DFT results

Within GW (G0W0@HSE06), trigonal GaPbIO$_{6}$ [No. 149] ((0001) in-plane biaxial strain of -0.5%) is found to have a calculated E$_{g}$ (direct) of 4.912 eV.

Within HSE03+SOC, rhombohedral NaBiHf$_{2}$O$_{6}$ [No. 146] (remark: without LO-TO splitting) is found to have a highest Γ-point phonon frequency of 806 cm-1.